First-principles data

DFT (PBE) predicts that GdCo2Si2 (space group I4/mmm) (+2.4% uniaxial strain along [001]) has an average Poisson strain of -0.640 %.

GFN1-xTB (tight binding) predicts that SnSiGe$_{2}$ (space group No. 156) (remark: without LO-TO splitting) has a highest-frequency Γ mode without LO–TO splitting of 306 cm⁻¹.

CHGNet 0.3.0+D3(BJ) (machine-learned potential) gives a two-dimensional (2D) nanosheet of MoTe$_{2}$ (in-plane uniaxial ε = +1.6%, ⊥ shortest lattice translation) a frequency of the lowest Γ-point optical mode (negative values denote imaginary frequencies) of 93.83 cm⁻¹.

SevenNet-0 (machine-learned potential) gives HfSnSi$_{2}$O$_{8}$ (space group No. 119) a Hill shear modulus of 91.30 GPa, a Hill Young's modulus E$_{H}$ of 238.1 GPa, a single-crystal elastic constant C11 of 359.3 GPa, a single-crystal elastic constant C12 of 64.86 GPa, a single-crystal elastic constant C13 of 142.2 GPa and a single-crystal elastic constant C33 of 438.0 GPa.

DFT (PBEsol) gives orthorhombic CaCl$_{2}$ (space group No. 58) (remark: without LO-TO splitting) a highest-frequency Γ mode without LO–TO splitting of 247 cm⁻¹.

MACE-MPA-0+D3(BJ) (machine-learned potential) predicts that Cs$_{2}$CuInI$_{6}$ (space group No. 225) (remark: without LO-TO splitting) has a highest-frequency Γ mode without LO–TO splitting of 125 cm⁻¹.

DFT (r2SCAN) gives CuAl$_{5}$Se$_{8}$ (space group No. 216) a volume per atom of 20.9 A^3/atom.

HSE06@PBE gives YGaAl2O6 (space group R32) a calculated bandgap energy of 4.39 eV.

DFT (PBEsol) gives CrZn3As2Cl2 (space group Cmm2) a longest Cr–neighbour distance in the first coordination sphere of 2.823 Å.

PET-OMAD-S (machine-learned potential) gives In$_{2}$AlP$_{2}$Bi (space group No. 156) a volume per atom of 26.9 A^3/atom.

DFT (PBE) predicts that Cd$_{2}$SSe (space group No. 8) (+1% equibiaxial strain in (100)) has a hole effective mass (harmonic mean over directions) of 0.236 m_e, an E$_{strain}$ of 0.970 meV atom⁻¹ and a mean in-plane stress (negative in compression) of 0.630 GPa.

PET-OMat-S (machine-learned potential) gives Pt$_{2}$GeSi (space group No. 51) a frequency of the lowest Γ-point optical mode (negative values denote imaginary frequencies) of 39.77 cm⁻¹.